[r2SCAN+rVV10] a single Mo adatom on Pt(100) (remark: this method missed its lab check on metal adatoms; the adatom is metastable, as it's lower once it enters or rearranges the surface): E_ads (vs. isolated atom, negative = bound) = -5.937 eV
[r2SCAN+rVV10] lone W adatom on Cl/Si(111) with every first-layer Si atom bearing one Cl (remark: this method missed its lab check on metal adatoms): E_ads (vs. isolated atom, negative = bound) = -4.232 eV
[RPBE] a single Pt adatom on bare β-Mo2N(001) (remark: the same calculation in r2SCAN+rVV10 missed its lab check on metal adatoms): E_ads (vs. isolated atom, negative = bound) = -5.130 eV
[PBEsol] single Cu adatom on one layer of pseudomorphic Co on Ru(0001) (remark: the same calculation in r2SCAN+rVV10 missed its lab check on metal adatoms; the added element's arrangement is assumed): E_ads (vs. isolated atom, negative = bound) = -3.481 eV
[rev-vdW-DF2] single adatom of Sb on a one-layer-thick MoS2 sheet (remark: not checked against measurements): E_ads (vs. isolated atom, negative = bound) = -0.496 eV
[PBEsol] a single W adatom on W(110) with Zn in a quarter of its top layer (remark: the same calculation in r2SCAN+rVV10 missed its lab check on metal adatoms; the added element's arrangement is assumed): E_ads (vs. isolated atom, negative = bound) = -7.623 eV
[PBEsol] a single Co adatom on one layer of pseudomorphic Zn on Cu(111) (remark: the same calculation in r2SCAN+rVV10 missed its lab check on metal adatoms; the added element's arrangement is assumed): E_ads (vs. isolated atom, negative = bound) = -3.283 eV
[RPBE] lone Zr ad-atom directly on TiN(100), with no layer in between (remark: the same calculation in r2SCAN+rVV10 missed its lab check on metal adatoms; the program warned about an electronic state): E_ads (vs. isolated atom, negative = bound) = -3.026 eV